DFT results

When a H–Ta defect pair (Hᵢ–Ta_Hf) in HZO (HfZrO₄) in Pc, No. 7 (polar orthorhombic phase, alternating Hf/Zr (001) layers, charge state -1, S = 1/2, approximately C1 symmetry) is calculated with HSE06, the total hydrogen spin population is 0.05 electrons, the total hafnium spin population is 0.03 electrons, the total oxygen spin population is 0.22 electrons, the total tantalum spin population is 0.67 electrons and the total zirconium spin population is 0.04 electrons.
We ran HSE06 on a H–Ta defect pair (Hᵢ–Ta_Hf) in o-hafnium oxide in Pca2₁, No. 29 (charge state -3, total spin 1/2, approximate point group C1) (remark: the electron may be partly the host's own) and found that its total hydrogen spin population is 0.07 electrons, its total hafnium spin population is 0.05 electrons, its total oxygen spin population is 0.22 electrons and its total tantalum spin population is 0.66 electrons.
We ran r²SCAN on HSE06 geometries on a H–Hf defect pair (Hᵢ–Hf_La) in hexagonal lanthanum oxide in P3̄m1, No. 164 (net charge -1, electron spin 1/2, roughly Cs local symmetry) (remark: a lower, rearranged state exists; the cell is far too small for this state) and found that its total hydrogen spin population is 0.00 electrons, its total hafnium spin population is 0.00 electrons, its total lanthanum spin population is 0.56 electrons and its total oxygen spin population is 0.44 electrons.